Computed values

orthorhombic Ba2SrTi3O9 (Cmm2), neutral point defect Vac(Ba), vs. pure elements, 30 atoms/cell
functional: HSE06
remark: doubtful: it includes the strain energy of another functional's geometry
ΔE_f: 10.8 eV

cubic Cu6CrO8 (Fm-3m), neutral point defect F(i), vs. pure elements, 30 atoms/cell
functional: PBEsol
ΔE_f: -2.5 eV

cubic ZrMnZn4 (F-43m), neutral point defect Vac(Mn), vs. pure elements, 24 atoms/cell
functional: r²SCAN+rVV10
remark: doubtful: it includes the strain energy of another functional's geometry
ΔE_f: 1.7 eV

triclinic NaAuPbSe2 (P-1), neutral point defect Au(i), vs. pure elements, 30 atoms/cell
functional: r²SCAN
ΔE_f: 1.6 eV

tetragonal MgCdZn6Se8 (P-4m2), neutral point defect Vac(Zn) (site 1 of 2), vs. pure elements, 32 atoms/cell
functional: MACE-MPA-0 (machine-learned potential)
ΔE_f: 2.3 eV

Cd5ZnSe5Te (P3), neutral Cd vacancy (site 1 of 3), 36-atom cell, from the pure elements
functional: HSE06
remark: doubtful: it includes the strain energy of another functional's geometry
ΔE_f: 4.1 eV

trigonal Ca3LaZn8 (P3), neutral point defect Vac(Ca) (next to 3 Ca, 1 La and 12 Zn), vs. pure elements, 36 atoms/cell
functional: PET-MAD-S 1.6 (machine-learned potential)
ΔE_f: 1.4 eV

Sr2MnWO6 (P21/c), neutral O vacancy (site 1 of 3), 40-atom cell, from the pure elements
functional: HSE06
remark: not the ground state; doubtful: it includes the strain energy of another functional's geometry
ΔE_f: 6.1 eV

Sr2CoReO6 (I4/m), neutral Sr vacancy, 30-atom cell, from the pure elements
functional: PBEsol
remark: doubtful
ΔE_f: 4.9 eV

SrMgIrGe2 (I-4m2), neutral Ir vacancy, 25-atom cell, from the pure elements
functional: HSE06
remark: doubtful: it includes the strain energy of another functional's geometry
ΔE_f: 1.0 eV

zirconium tetrafluoride, neutral point defect Vac(Zr) in a sheet, 40-atom host supercell, Zr-rich regime
functional: PET-OMat-S (machine-learned potential)
ΔE_f: 20.5 eV

tetragonal Ba2AgZn3Sn4 (P-4m2), neutral point defect Sn(Zn) (4-fold site), vs. pure elements, 30 atoms/cell
functional: HSE06
remark: doubtful: it includes the strain energy of another functional's geometry
ΔE_f: 0.3 eV